wurtzite zinc oxide, Al(Zn)–V(Zn) complex, charge -1, atom: O with 3 Zn at 1.88 to 1.89 Å, 2.2 Å from the defect
functional: HSE06 ΔSCF on r2SCAN geometries
remark: such values missed their lab check
core-level O 1s binding-energy shift (relative to the perfect crystal): -1.58 eV

amorphous SiO2 on amorphous InGaZnO4 (model 2), O atom (bonded to 1 Si at 1.60 Å and 1 Zn at 1.91 Å with an angle of 124°; 3.2 Å from the defect's centre; 0.1 Å into the amorphous SiO2 from the interface) at an O vacancy with added 2 F (charge 0; 1.5 Å into the amorphous InGaZnO4 from the interface) in a stack
functional: PBEsol ΔSCF on HSE06 geometries
remark: atoms' shifts narrowly missed their lab check; one small model of the interface; includes a wider rearrangement of the stack
core-level O 1s binding-energy shift (relative to the same atom without the defect): -0.65 eV
initial-state part of the O 1s shift (relative to the same atom without the defect): -0.83 eV
final-state (screening) part of the O 1s shift (relative to the same atom without the defect): 0.18 eV

bare CoSi2(111), ending in a Si-Co-Si trilayer, O atom (bonded to C and Al, and to Si of the surface) of intact adsorbed AlMe2(OiPr), coverage 0.91 per nm²
functional: RPBE ΔSCF on r2SCAN+rVV10 geometries
remark: not checked against measurements; at best metastable, as a reacted form is lower
core-level O 1s binding-energy shift (relative to O bonded to C and Al in gaseous AlMe2(OiPr), after adding the adsorbate-free surface's work function): 0.34 eV

SiO2 on (110)-oriented Si, O atom (bonded to 2 Si at 1.62 to 1.67 Å with an angle of 128°; 5.7 Å from the defect's centre; 1.0 Å into the amorphous SiO2 from the interface) at interstitial H (charge -1; 4.5 Å into the Si from the interface) in a stack
functional: PBEsol ΔSCF on HSE06 geometries
remark: atoms' shifts narrowly missed their lab check; one small model of the interface
core-level O 1s binding-energy shift (relative to the same atom without the defect): -0.27 eV
initial-state part of the O 1s shift (relative to the same atom without the defect): -0.27 eV
final-state (screening) part of the O 1s shift (relative to the same atom without the defect): 0.00 eV

amorphous SiO2 bearing 4.1 OH groups per square nanometer, O atom (in C3H8ClOSi; bonded to H and Si; donating an H bond to O) of the adsorbed product of the step O-Si(nPr)Cl2* + H2O → O-Si(nPr)Cl(OH)* + HCl (earlier: Si(nPr)Cl3 binds at O-H and loses Cl as HCl), coverage = 0.69/nm2
functional: HSE06 ΔSCF on r2SCAN+rVV10 geometries
remark: not checked against measurements; one small patch, and a learned potential made the glass; the surface is metastable, as it has a lower form; the product may have lower forms
core-level O 1s binding-energy shift (relative to O bonded to 2 H in gaseous H2O): -1.72 eV

amorphous InGaZnO4 (a-InGaZnO4), O atom (neighbours Zn at 1.96 Å (which has 4 O), Ga at 2.03 Å (5 O), In at 2.13 Å (5 O), In at 2.29 Å (6 O); 2.71 Å from the defect) at an O vacancy (charge +2; the missing O was bonded to 1 In, 1 Ga and 2 Zn; nearest metals Zn at 2.2 Å, Zn at 2.4 Å, In at 2.4 Å, Ga at 3.0 Å and In at 3.6 Å)
functional: r2SCAN ΔSCF
remark: not checked against measurements; a learned potential made the glass; includes a lasting rearrangement of the glass; without the cell's charged background, about 0.2 eV higher per unit of positive charge
core-level O 1s binding-energy shift (relative to its element's mean in the defect-free film): 0.12 eV

monoclinic HfO2(001) sandwiched between TaN(001) electrodes, O atom (bonded to 2 Hf at 2.05 to 2.12 Å and 2 Ta at 2.27 to 2.49 Å; 1.8 Å into the monoclinic HfO2(001) from the electrode's outer plane) in a stack
functional: r2SCAN ΔSCF
remark: atoms' shifts narrowly missed their lab check; one small model of the interface; the stack has a lower, rebuilt form; the shift's zero is unsure by a few tenths of an eV
core-level O 1s binding-energy shift (relative to the mean line 3 to 5.5 Å from the metal in the monoclinic HfO2(001)): -0.24 eV

clean (110)-oriented RuAl surface, O atom (in C8H10O2Ru; bonded to C, and to Ru of the surface; one of 2 alike) of reacted tricarbonyl(2,3-dimethylbutadiene)ruthenium (split into C8H10O2Ru (on Al and Ru) and CO (on Ru)), coverage = 1.00/nm2
functional: RPBE ΔSCF on r2SCAN+rVV10 geometries
remark: not checked against measurements; other products may be lower
core-level O 1s binding-energy shift (relative to O bonded to C in gaseous Ru(dmbd)(CO)3, after adding the adsorbate-free surface's work function): -3.67 eV